Computed values

r2SCAN+rVV10 gives monoclinic Li3RaSb2 [C2/m, No. 12] a formation enthalpy of -0.87 eV/atom.
r²SCAN predicts that orthorhombic Ba5Pt2AlO11 [Pnma, No. 62] has a formation enthalpy of -2.32 eV/atom.
r2SCAN+rVV10 predicts that hexagonal SnTaTe2 [P63/mmc, No. 194] has a formation enthalpy of -0.23 eV/atom.
r²SCAN gives orthorhombic ordered ZnIn1.5Ga4.5 [Immm, No. 71] a formation enthalpy of 0.07 eV/atom.
r2SCAN+rVV10 predicts that KPbAcCl6 [P42nm] has a formation enthalpy of -2.21 eV/atom.
r²SCAN gives rhombohedral Sc2CrRe3 [R-3m, No. 166] a formation enthalpy of -0.27 eV/atom.
r²SCAN predicts that monoclinic MnRuAs4 [P2/m, No. 10] has a formation enthalpy of -0.33 eV/atom.
r2SCAN+U gives orthorhombic CaCo(AsO4)(OH) [P212121, No. 19] a formation enthalpy of -1.96 eV/atom.
r²SCAN predicts that monoclinic Pd3AuB [C2/m, No. 12] has a formation enthalpy of -0.19 eV/atom.
r²SCAN predicts that tetragonal ScVAu4 [P4/mmm, No. 123] has a formation enthalpy of -0.52 eV/atom.
r²SCAN predicts that cubic CrMnCoSi [F-43m, No. 216] has a formation enthalpy of -0.24 eV/atom.
r2SCAN+rVV10 gives monoclinic K3Bi2ScS6 [C2/m, No. 12] a formation enthalpy of -1.31 eV/atom.
r2SCAN+rVV10 predicts that monoclinic Tl3Pm2YSe6 [C2/m, No. 12] has a formation enthalpy of -1.60 eV/atom.
r²SCAN predicts that monoclinic MnNiSi [P21/m, No. 11] has a formation enthalpy of -0.53 eV/atom.
r²SCAN gives monoclinic Sc6RhZn3 [P21/m, No. 11] a formation enthalpy of -0.43 eV/atom.
r²SCAN gives monoclinic SrMg3Al [P21/m, No. 11] a formation enthalpy of -0.09 eV/atom.
r²SCAN gives hexagonal MgAu2Al [P63/mmc, No. 194] a formation enthalpy of -0.53 eV/atom.
r2SCAN+U predicts that Ni2MnV3(PO4)6 [P1] has a formation enthalpy of -2.33 eV/atom.
r2SCAN+U+rVV10 predicts that trigonal RbNaMnCl6 [P312, No. 149] has a formation enthalpy of -1.50 eV/atom.
r²SCAN predicts that orthorhombic Ta5VW6 [Immm, No. 71] has a formation enthalpy of -0.07 eV/atom.
r²SCAN predicts that Zr2Ta2Ru [I4/mmm] has a formation enthalpy of -0.23 eV/atom.
r²SCAN gives orthorhombic Zr3Fe4Ge2Si2 [Immm, No. 71] a formation enthalpy of -0.58 eV/atom.
r²SCAN gives tetragonal Nb5Pd4Si4 [I4/m, No. 87] a formation enthalpy of -0.67 eV/atom.
r²SCAN predicts that NpMgPd6 [P4/mmm] has a formation enthalpy of -0.61 eV/atom.